Calculated properties

Compound	Symmetry	System	Theory	Remark	Average electron effective mass [m0]	experiment
orthorhombic CCl2F3I	Cmce	-	HSE06+D3	doubtful	2.89	-
tetragonal Ge2Sn2Se3Te	P4mm	-	r²SCAN	-	0.24	-
rhombohedral TiBi2CaO6	R3	at a pressure of 4 GPa	r²SCAN	-	1.43	-
rhombohedral potassium lutetium sulfide (KLuS2)	R-3m	-	LDA	-	0.49	-
1T-platinum disulfide	-	-	r²SCAN	-	0.31	-
Pb2Mg3S4Se	R3m	-	GGA-PBEsol	-	0.71	-
CaSnTeO6	P312	+2% uniaxial strain along [1-100]	SG4	-	0.41	-
ordered GeS1.5Se0.5	-	2D form, cell parameters taken from Sn2S3Se	HSE	-	0.35	-
Bi2SO5	P1	at 5 GPa	HSE	-	0.61	-
Sn3P4	P-43m	+1.6% biaxial strain in the (111) plane, other dimensions held	r²SCAN	doubtful	0.21	-
monoclinic silicon tetrafluoride (SiF4)	C2/c	cell parameters taken from GeF4	LDA	-	1.44	-
monoclinic C4S6	P21/c	at a pressure of 3 GPa	LDA	-	0.89	-
orthorhombic ordered Zn0.5Mg0.5Se	Pmc21	-	r²SCAN	-	0.18	-
rutile SnO2	P42/mnm	-2.25% biaxial strain in the (100) plane, other dimensions held	GGA-PBEsol	-	0.22	unstrained SnO2 (P42/mnm): electron mass 0.3 m_e (density-of-states)
orthorhombic aluminum tetraoxycarbide (Al4CO4)	Cmc21	shear strain of +6.75% between the [010] and [100] directions	MGGAC	-	0.41	-
rhombohedral carbonyl sulfide (COS)	R3m	at a pressure of 3 GPa	r2SCAN+D3(BJ)	-	1.41	-